Computed values

Within rMS-RPBEl, Zr5TaCoGa2 (Ama2) (far pair) (remark: doubtful: it includes the strain energy of another functional's geometry) is found to have an interaction energy of the pair (negative for attraction) of 0.032 eV.

A neutral Ga vacancy (site 3 of 4) in Ga4Al2BP7 (R3m) (56-atom cell) was studied in r2SCAN+D4 (remark: doubtful: the moment doesn't fit the electron count, so bands are partly filled on this k-mesh), where its net spin moment of the cell equals 1.174 μB and its largest spin moment on one atom equals 0.360 μB.

Zr6RhAs2 (P31m) was studied in r²SCAN, where its lattice constant a equals 7.590 Å and its lattice constant c equals 3.604 Å.

The point defect Ge_As (site 1 of 2) in tetragonal Ag1 As5 Ba8 (I-4, #82) (with 10% germanium) was studied in r²SCAN (remark: doubtful: differences from other cells or methods may come from unequal k-meshes, smearings or other settings), where its largest spin moment on one atom equals 0.512 μB.

A film, in (10-10) orientation, of Ag1 Hf6 Sb2 (~13 Å thick, indexed on the ordered crystal's axes, outermost Hf replaced by Sc) was studied in PBEsol, where its calculated band gap equals 0.0 eV.

The point defect Cd_Sn in rock-salt tin(II) telluride (sublattice concentration 1/16) was studied in rVV10, where its calculated gap between filled and empty levels equals 0.000 eV.

Within r2SCAN-L, the neutral point defect N_i in tetragonal Au1 Pt9 Rh2 (P4/mmm, #123) (calculated in a cell of 24 atoms) is found to have a density of states within about 0.4 eV of the Fermi level of 1.291 states/eV per atom.

Br substituting for C in Ti3AlC (R-3m) (1 in 7) was studied in PET-OMAD-S (machine-learned potential), where its substitution energy equals 3.9 eV.

Within SG4, a (110) slab of monoclinic C5 Nb2 Ta1 V2 (C2/m, #12) (11.6 Å thin film) is found to have a density of states within about 0.2 eV of the Fermi level of 0.430 states/eV per atom.

Within r²SCAN, a (10-10) slab of trigonal Mn2 Rh3 Sb1 (P-3m1, #164) (7.5 Å thin film) (remark: doubtful: it includes the strain energy of another functional's geometry) is found to have a surface energy of 1.8 J/m².

A (0001) slab of rhombohedral Ag8 Cu1 (R-3, #148) (20.8 Å thin film) was studied in HISS, where its calculated band gap equals 0.0 eV.

Within SevenNet-0 (machine-learned potential), Ta2Ni2GeSi (Pmc21) is found to have a bulk modulus of 192 GPa.

Within PBEsol, trigonal Mg1 O6 Sc2 Sn1 (P-3m1, #164) is found to have a calculated band gap of 0.8 eV.

Within PBEsol, orthorhombic La4 S1 Sb1 Se2 (Fmmm, #69) is found to have a volume of 28 Å³ per atom.

Within HSE06, the (110) surface of Ca2HgSn (Fm-3m) (16.0 Å film) is found to have a calculated band gap of 0.1 eV.

Within PBEsol, a (001) slab of monoclinic Ge1 Ni1 V1 (P2_1/m, #11) (20.1 Å thin film) is found to have a work function of 4.4 eV.